compound  system  method  remark  binding energy per atom relative to isolated adatoms (positive = bound) [eV]  energy required to detach a single atom from the cluster onto the bare surface as an isolated adatom [eV]
3-atom aluminum cluster adsorbed on the α-cristobalite SiO2(101) surface bearing 2.4 trimethylsiloxy and 2.4 OH groups per nm²  lowest form found, unreacted with the surface  rev-vdW-DF2  the same calculation in r2SCAN+rVV10 missed its lab check; may include a change of the surface itself; an atom lies within the surface; includes the cost of raising sunken adatoms to the surface; rests on an intact structure that is metastable against reacting with the surface  0.68  1.48